Simulation summary

With r2SCAN, we obtain for a (001) slab of monoclinic YRuO<sub>4</sub> (space group P2<sub>1</sub>/c) (film thickness 10.8 Å) a density of states within about 0.2 eV of the Fermi level of 0.403 states/eV per atom. Calculations on a (10-10) surface slab of CrRh<sub>2</sub> (t ≈ 12 Å, outermost Rh atoms replaced with Pd) with PBEsol yield a density of states within about 0.2 eV of the Fermi level of 1.231 states/eV per atom, a spin polarisation near the Fermi level of 8.87 % and a largest spin moment on one atom of 2.304 μB. Calculations on a (001) slab of monoclinic TaNb<sub>4</sub>Se<sub>2</sub>S<sub>2</sub> (space group C2/m) (film thickness 6.9 Å) with PBEsol yield a density of states within about 0.2 eV of the Fermi level of 0.703 states/eV per atom. With r2SCAN+SOC, we obtain for a (100) slab of orthorhombic Ta<sub>3</sub>Mo (space group Pmma) (film thickness 11.5 Å) a density of states within about 0.2 eV of the Fermi level of 1.063 states/eV per atom. With MS0, we obtain for a (100) slab of tetragonal Cr<sub>2</sub>As (space group P4/nmm) (film thickness 7.0 Å) (remark: doubtful) a density of states within about 0.2 eV of the Fermi level of 0.524 states/eV per atom, a spin polarisation near the Fermi level of 14.48 % and a largest spin moment on one atom of 3.518 μB. Calculations on a (11-20) surface slab of Zr<sub>4</sub>CSb<sub>2</sub>As (t ≈ 7 Å, outermost Sb atoms replaced with Bi) with HSE03 yield a density of states within about 0.2 eV of the Fermi level of 0.551 states/eV per atom. Calculations on a (010) slab of monoclinic Pd<sub>4</sub>AuIn (space group C2/m) (film thickness 7.8 Å) with PBEsol (remark: doubtful) yield a density of states within about 0.2 eV of the Fermi level of 0.753 states/eV per atom. With r2SCAN, we obtain for a (11-20) slab of hexagonal LaHg<sub>2</sub> (space group P6/mmm) (film thickness 5.0 Å) a density of states within about 0.2 eV of the Fermi level of 1.251 states/eV per atom.